tetragonal C1 Ga4 O4 (space group I-4), uniaxial [110] strain of +1% by PET-MAD-S 1.6 (machine-learned potential) => atomic volume 13.0 Å³/atom
rhombohedral Ni1 Si4 Ti1 (space group R-3m), uniaxial [11-20] strain of +0.75% by PBEsol+DMFT => maximum long-time d-shell magnetic moment in the paramagnetic phase 0.127 Bohr magnetons, highest instantaneous on-site magnetic moment of the d electrons 1.647 Bohr magnetons, m*/m_band 1.127
cubic Fe2 Sn1 Ti1 (space group Fm-3m), cell parameters taken from TiRu2Sn by GGA-PBEsol (remark: doubtful) => magnetic moment per atom 0.54 μB per atom
chalcopyrite ZnGeP2 (space group I-42d), -0.5% biaxial strain in the (110) plane by HSE06 hybrid DFT => lowest q = 0 optical phonon frequency ν_opt (minus sign if imaginary) 99.40 cm^-1
Li3NbSe2Te2 (space group Cmm2) by GAM => E_f -0.62 eV/atom
orthorhombic Au1 Pd1 Rh1 Zr1 (space group Pmmm), uniaxial [010] strain of +1.6% by HSE06 hybrid DFT => lowest q = 0 optical phonon frequency ν_opt (minus sign if imaginary) 110.8 cm^-1
cubic Cs1 F6 Tc1 (space group Fm-3m) by SevenNet-0 (machine-learned potential) => lowest q = 0 optical phonon frequency ν_opt (minus sign if imaginary) 26.46 cm^-1
MgGaN (space group P4/nmm) by r2SCAN meta-GGA => atomic volume 12.5 Å³/atom
cubic Al1 Cu4 Zr1 (space group F-43m) by MS-B86bl => electronic density of states near the Fermi level (within about 0.2 eV) 0.572 states/eV per atom
Ni2AuCd (space group P4/mmm), +1% uniaxial strain along [100], other dimensions held by r2SCAN meta-GGA (remark: without LO-TO splitting) => highest-frequency Γ mode without LO–TO splitting 219 cm^-1
cubic Ag1 Ti1 Zn2 (space group Fm-3m) by DFT-LDA => E_f -0.15 eV/atom
RhPt2Sn2 (space group P-3m1) by SevenNet-l3i5 (machine-learned potential) => E_f -0.41 eV/atom
hexagonal Al2 Mn1 (space group P6/mmm) by PBEsol+SOC (remark: not the ground state) => magnetic moment per atom 0.71 μB per atom
tetragonal Nb1 V1 (space group P4/nmm) by optPBE-vdW => electronic density of states near the Fermi level (within about 0.2 eV) 1.600 states/eV per atom, average Fermi velocity 3.728 10⁵ m/s
trigonal Mo1 S3 Se1 Ti1 (space group P3m1), uniaxial [11-20] strain of +1.5% by rVV10 => electronic density of states near the Fermi level (within about 0.2 eV) 0.435 states/eV per atom, E_strained − E_unstrained 1.938 meV/atom, uniaxial normal stress (compression negative) 2.037 GPa
rhombohedral Ga1 O4 Sc1 Zn1 (space group R3m), cell parameters taken from InGaZnO4 by GGA-PBEsol => static dielectric constant 18.2